First-principles data

Q: What does DFT-HSE06 give for Cl replacing N (Cl<sub>N</sub>) in Ti<sub>2</sub>AlN [P6<sub>3</sub>/mmc] (1 in 8)?
A: The average DOS within approximately ±0.4 eV of the Fermi level is 0.348 states/eV per atom.

Q: What does DFT-r2SCAN give for Nb replacing Hf (Nb<sub>Hf</sub>) (3-fold site) in Hf<sub>3</sub>C<sub>2</sub>Si [P6<sub>3</sub>/mmc] (1 in 18)?
A: The average DOS within approximately ±0.4 eV of the Fermi level is 0.270 states/eV per atom.

Q: What does rMS-RPBEl give for C substituting for O in Cu6InO8 [Fm-3m] (3.12% C)?
A: The average DOS within approximately ±0.4 eV of the Fermi level is 0.410 states/eV per atom.

Task: estimate the GAM result for La<sub>2</sub>Zn<sub>3</sub>Ge [Pmm2].
Answer: average DOS within approximately ±0.4 eV of the Fermi level 0.930 states/eV per atom

Task: estimate the DFT-r2SCAN result for a neutral O vacancy in CaLa2SnO [P4/mmm] (30-atom cell).
Answer: average DOS within approximately ±0.4 eV of the Fermi level 0.735 states/eV per atom

Q: What does r2SCAN+SOC give for HgGeTe [P3m1]?
A: The average DOS within approximately ±0.4 eV of the Fermi level is 0.162 states/eV per atom.

Q: What does GAM give for P replacing N (P<sub>N</sub>) (site 2 of 4) in Ti<sub>2</sub>W<sub>5</sub>C<sub>3</sub>N<sub>4</sub> [P3m1] (8.33% P)?
A: The average DOS within approximately ±0.4 eV of the Fermi level is 0.367 states/eV per atom.

Q: What does DFT-HSE06 give for Cd substituting for Sb (4-fold site) in La2Pd4AuSb3 [C222] (1 in 9)?
A: The average DOS within approximately ±0.4 eV of the Fermi level is 0.367 states/eV per atom.

Q: What does HISS give for BaAu<sub>3</sub>In<sub>3</sub> [Pmmn]?
A: The average DOS within approximately ±0.4 eV of the Fermi level is 0.320 states/eV per atom.

Q: What does DFT-HSE06 give for Sn replacing Bi (Sn<sub>Bi</sub>) in AuInBi [C2/m] (1 in 8)?
A: The average DOS within approximately ±0.4 eV of the Fermi level is 0.329 states/eV per atom.

Task: estimate the DFT-HSE06 result for Li replacing Mg (Li<sub>Mg</sub>) (next to 1 Bi, 1 In and 10 Mg) in Mg<sub>14</sub>InBi [P-6m2] (1 in 42) (remark: doubtful).
Answer: average DOS within approximately ±0.4 eV of the Fermi level 0.347 states/eV per atom

Task: estimate the DFT-r2SCAN result for ScHfPt<sub>4</sub>In<sub>2</sub> [P-6m2].
Answer: average DOS within approximately ±0.4 eV of the Fermi level 0.487 states/eV per atom